First-principles data

HSE06 + spin-orbit coupling gives monoclinic Ag<sub>2</sub>HgGeTe<sub>3</sub>S [Cm] a n<sub>i</sub> at room temperature of 1.6e+13 cm⁻³, a n<sub>i</sub> at 600 K of 2.8e+16 cm⁻³ and a n<sub>i</sub> at 900 K of 5.7e+17 cm⁻³.

r²SCAN+rVV10 predicts that Sr2Ca2BiSbO [I4mm] has a mean atomic volume of 28 Å³ per atom.